Simulation summary

| crystal | system | theory | remark | removal energy (at the easiest site found, with any ligands taken from the surface) [eV] |
|---|---|---|---|---|
| Si(100) slab with Cl surface coverage of 10.2 atoms per square nanometre, built from the bare p(2×2) surface with buckled dimers | removal of one surface atom as SiCl2(g), 1.18 nm² cell | HSE06//r2SCAN+rVV10 | not checked against measurements; a rebuilt layer, which a real surface needn't reach; an upper bound | 1.40 |